Calculated properties

NiCo2Hf3Si3 [P3m1] by MACE-MPA-0 (machine-learned potential) (remark: without LO-TO splitting) -> ω_max(Γ) 308 cm-1
calcium ferrite-type Al2CaO4 [Pnma], under an applied pressure of 16 GPa by hybrid DFT (HSE06) -> CBM effective mass 0.77 m_e
Pb7S2Se2Te3 [C2/m] by DFT (r2SCAN) (remark: doubtful) -> CBM effective mass 0.17 m_e
AlCo5IrMo [Amm2] by MACE-MPA-0 (machine-learned potential) -> lowest ω_opt(Γ) (< 0 if imaginary) 93.40 cm-1
V5Te8 [C2/m] by hybrid DFT (HSE06) -> net spin moment 0.7 Bohr magnetons per atom
Ag2BeGeO4 [I-4] by SevenNet-0 (machine-learned potential) -> E_form -1.4 eV per atom
AlNi5Re [P4/mmm], at the lattice parameters of MnNi5Al by DFT (PBEsol) -> second-order elastic constant C33 224.6 GPa, second-order elastic constant C44 89.49 GPa, Hill-averaged Poisson ratio 0.358, longitudinal acoustic velocity (polycrystalline average) 5.497 km/s, polycrystalline shear wave velocity 2.582 km/s, Debye temperature derived from elastic moduli 380.5 K
SrGa2As2 [P63/mmc], on the lattice of SrGa2P2 by PET-OMat-S (machine-learned potential) -> bulk modulus B 76 GPa